Simulation summary

low-density a-InGaZnO4 (ρ = 5.24 g/cm³), O atom (neighbours Ga at 1.83 Å (which has 4 O), Zn at 1.90 Å (3 O), In at 2.08 Å (6 O); 2.93 Å from the defect) at an O vacancy (charge 0; the missing O was bonded to 2 Ga and 2 Zn; nearest metals Ga at 1.5 Å, Ga at 1.6 Å, Zn at 2.5 Å, Zn at 3.3 Å and Zn at 3.6 Å); r2SCAN ΔSCF (remark: not checked against measurements; a learned potential made the glass); ΔEB(O 1s) with respect to the pristine-film O average: -0.57 eV
amorphous ternary oxide containing gallium and zinc in a mole ratio of 1 to 1, O atom (of those within 4 Å) whose 1s level changes most at an O vacancy (charge 0); r2SCAN ΔSCF (remark: not checked against measurements; a learned potential made the glass); O 1s ⟨ΔEb⟩ over 8 sites (zero at the mean O binding energy of the film without defects): -0.12 eV; O 1s core-level shift (CLS) from the mean O 1s BE of the defect-free film, minimum across 8 sites: -1.11 eV; O 1s core-level shift (CLS) from the mean O 1s BE of the defect-free film, maximum across 8 sites: 0.71 eV; O 1s binding energy shift scatter (1σ, 8 sites): 0.62 eV
c-In2O3, fluorine-germanium pair (F(i)–Ge(In)), charge 0, on the In site with 6 O at 2.18 Å, atom: O with 1 Ge at 1.94 Å and 3 In at 2.18 to 2.29 Å, 1.9 Å from the defect; HSE06 ΔSCF on r2SCAN geometries (remark: such values missed their lab check); binding-energy shift of the O 1s photoemission peak from its position in the defect-free material: 0.40 eV
amorphous ternary oxide containing gallium and zinc in a mole ratio of 1 to 5, O atom (neighbours Zn at 1.90 Å (which has 4 O), Zn at 1.94 Å (3 O), Zn at 2.01 Å (4 O), Zn at 2.06 Å (3 O); 2.82 Å from the defect) at an O vacancy (charge 0; the missing O was bonded to 4 Zn; nearest metals Zn at 1.5 Å, Zn at 1.7 Å, Zn at 2.0 Å, Zn at 2.1 Å and Zn at 2.8 Å); HSE06 ΔSCF on r2SCAN geometries (remark: not checked against measurements; a learned potential made the glass); ΔEB(O 1s) with respect to the pristine-film O average: -0.26 eV
amorphous phase of In-Ga-Zn-O with 5:1:6 cation stoichiometry, O atom (of a hydroxyl; neighbours Zn at 2.10 Å (which has 4 O), In at 2.25 Å (6 O), In at 2.32 Å (6 O); H at 0.973 Å; 0.97 Å from the defect) at interstitial H (charge +1; as a hydroxyl; nearest metals Zn at 2.3 Å, Zn at 2.5 Å, In at 2.5 Å, In at 2.7 Å and In at 2.9 Å); r2SCAN ΔSCF (remark: a learned potential made the glass; without the cell's charged background, about 0.2 eV higher per unit of positive charge); ΔEB(O 1s) with respect to the pristine-film O average: 1.59 eV
HfO2 on Ge(001), O atom (bonded to 2 Hf at 1.97 to 2.03 Å with an angle of 111°; 1.2 Å into the amorphous HfO2 from the interface) in a stack; PBEsol ΔSCF on HSE06 geometries (remark: atoms' shifts narrowly missed their lab check; one small model of the interface); O 1s core-level shift with respect to the mean binding energy in the a-HfO2 interior: -1.09 eV; initial-state O 1s CLS (vs. a-HfO2 interior average): -0.78 eV; ΔBE(O 1s) from final-state screening (vs. a-HfO2 interior average): -0.31 eV
amorphous HfO2 on amorphous InGa3Zn2O8, mean line of the regular O atoms inside the amorphous HfO2 in a stack; r2SCAN ΔSCF on HSE06 geometries (remark: one small model of the interface; includes this model's interface dipole); O 1s core-level shift with respect to the mean binding energy in the a-InGa3Zn2O8 interior: -0.83 eV
amorphous ternary oxide containing indium and zinc in a mole ratio of 1 to 1, O atom (neighbours Zn at 2.08 Å (which has 4 O), In at 2.11 Å (5 O), In at 2.23 Å (6 O), In at 2.25 Å (5 O)), sample 2, generated by quenching, no defect introduced; r2SCAN ΔSCF (remark: not checked against measurements; a learned potential made the glass); ΔEB(O 1s) with respect to the pristine-film O average: 0.36 eV
monoclinic HfO2(010) slab contacted on both sides by TiN(001), with a surplus of 3.7 O atoms nm⁻², O atom (bonded to 3 Hf at 2.02 to 2.16 Å; 2.7 Å from the defect's centre; 4.4 Å into the monoclinic HfO2(010) from the electrode's outer plane) at C on O's site (2.2 Å into the monoclinic HfO2(010) from the electrode's outer plane) in a stack; LAK ΔSCF on r2SCAN geometries (remark: atoms' shifts narrowly missed their lab check; one small model of the interface; the shift's zero is unsure by a few tenths of an eV); O 1s core-level binding-energy shift ΔEB from the mean peak position 3 to 5.5 Å from the metal in monoclinic HfO2(010) with the defect absent: -0.66 eV
HfO2/GaN(0001), O atom (bonded to 2 Hf at 1.95 to 2.05 Å with an angle of 103°; 1.8 Å into the amorphous HfO2 from the interface at the N face (000-1) of GaN) in a stack; r2SCAN ΔSCF on HSE06 geometries (remark: atoms' shifts narrowly missed their lab check; one small model of the interface); O 1s core-level shift with respect to the mean binding energy in the a-HfO2 interior: -0.70 eV
amorphous Al2O3/amorphous InGaZn4O7 heterostructure, O atom (bonded to 1 Si at 1.68 Å, 1 Ga at 1.90 Å and 1 Zn at 2.07 Å; bonded to the added Si; 3.7 Å into the amorphous InGaZn4O7 from the interface) at Si on Zn's site with added H (charge +3; 2.3 Å into the amorphous InGaZn4O7 from the interface) in a stack; PBEsol ΔSCF on HSE06 geometries (remark: atoms' shifts narrowly missed their lab check; one small model of the interface; includes a wider rearrangement of the stack); O 1s core-level shift with respect to the mean binding energy in the interior of a-InGaZn4O7 without the defect: 1.88 eV; O 1s initial-state shift with respect to the average binding energy in the interior of the amorphous InGaZn4O7 without the defect: 1.23 eV; O 1s CLS, screening part (ref. mean line inside defect-free a-InGaZn4O7): 0.65 eV
HfO2 on In-terminated InP(001), O atom (bonded to 1 Hf at 1.98 Å and 2 In at 2.10 to 2.21 Å; 0.4 Å into the InP from the interface) in a stack; r2SCAN ΔSCF on HSE06 geometries (remark: atoms' shifts narrowly missed their lab check; one small model of the interface; includes this model's interface dipole); O 1s core-level shift with respect to the mean binding energy in the a-HfO2 interior: -0.44 eV
monoclinic HfO2 (P21/c), vacancy-magnesium pair (Vac(O)–Mg(Hf)), charge 0, on the O site with 3 Hf at 2.04 to 2.14 Å, atom: O with 2 Hf at 2.01 to 2.09 Å and 1 Mg at 2.05 Å, 2.1 Å from the defect; HSE06 ΔSCF on r2SCAN geometries (remark: such values missed their lab check); O 1s binding energy shift with respect to the corresponding site in the pristine bulk: -0.60 eV; O 1s BE shift referenced to the mean over O sites in the pristine host: -0.86 eV
amorphous ternary oxide containing indium and zinc in a mole ratio of 1 to 5, O atom (neighbours Zn at 1.99 Å (which has 4 O), Zn at 2.01 Å (3 O), Zn at 2.05 Å (4 O), In at 2.12 Å (5 O); 2.96 Å from the defect) at an O vacancy holding one H (charge -1; as H on metal; the missing O was bonded to 4 Zn; nearest metals Zn at 1.8 Å, Zn at 1.9 Å, Zn at 2.1 Å, Zn at 2.7 Å and Zn at 3.1 Å); HSE06 ΔSCF on r2SCAN geometries (remark: not checked against measurements; a learned potential made the glass; it may ionize in a larger cell; metals trap two of the electrons, and in HSE06 such forms are almost never as stable as charge +1; without the cell's charged background, about 0.2 eV higher per unit of positive charge); ΔEB(O 1s) with respect to the pristine-film O average: -0.13 eV
amorphous SiO2 with 4.1 OH per nm², O atom (in a molecule with no bond to the surface; bonded to H and C; accepting an H bond from O, donating an H bond to O) of intact adsorbed iPrOH, coverage 0.69 per nm²; r2SCAN ΔSCF on r2SCAN+rVV10 geometries (remark: not checked against measurements; one small patch, and a learned potential made the glass; the surface is metastable, as it has a lower form); core-level O 1s binding-energy shift (relative to O bonded to H and C in gaseous iPrOH): -0.20 eV; initial-state part of the O 1s shift (relative to O bonded to H and C in gaseous iPrOH): 0.95 eV; final-state (screening) part of the O 1s shift (relative to O bonded to H and C in gaseous iPrOH): -1.15 eV
amorphous HfO2/amorphous SiO2 heterostructure, O atom (bonded to 3 Hf at 2.02 to 2.11 Å; 2.0 Å from the defect's centre; 3.4 Å into the amorphous HfO2 from the interface) at an O vacancy (charge +1; spin moment 1 μB; 2.7 Å into the amorphous HfO2 from the interface) in a stack; HSE06 ΔSCF (remark: atoms' shifts narrowly missed their lab check; one small model of the interface; the mean of any spin-split line; includes a wider rearrangement of the stack); O 1s core-level shift with respect to the mean binding energy in the interior of a-HfO2 without the defect: 0.53 eV